Calculated properties

AgIn3As2S2 [P-4m2], at 300 K / r2SCAN+rVV10 / lattice thermal conductivity (a): 2.3 W/(m K) / lattice thermal conductivity (b): 2.3 W/(m K) / lattice thermal conductivity (c): 0.64 W/(m K)
CaNi3O14P4 [P2_1/c], absolute temperature 300 K / r2SCAN+U / lattice thermal conductivity: 3.3 W/(m K) / isotopically pure lattice thermal conductivity: 3.3 W/(m K) / lattice thermal conductivity in 100 nm grains: 2.6 W/(m K) / lattice thermal diffusivity: 1.3 mm²/s / isochoric heat capacity: 2.47 MJ/(m³ K) / heat capacity weighted anharmonic linewidth percent of frequency: 1.9
BaMnF5 [P212121], at 300 K / r2SCAN+U / lattice thermal conductivity (a): 0.92 W/(m K) / lattice thermal conductivity (b): 1.0 W/(m K) / lattice thermal conductivity (c): 1.1 W/(m K)
N2O3Ti3 [Cmcm], absolute temperature 300 K / r2SCAN / lattice thermal conductivity (a): 10 W/(m K) / lattice thermal conductivity (b): 8.8 W/(m K) / lattice thermal conductivity (c): 11 W/(m K)